Simulation summary

3-layer MoS2 slab with the stacking sequence AbA BcB CbC, stacking listed bottom to top, anions in uppercase | optB86b-vdW (remark: not checked against measurements) | lattice parameter fixed to that of the isolated monolayer: 3.161 Å | interlayer E_bind (per interface): 25.24 meV/Å² | electrostatic potential of the top vacuum region relative to the bottom one: -59.2 mV | out-of-plane polarization P_2D (positive upward): -0.524 pC/m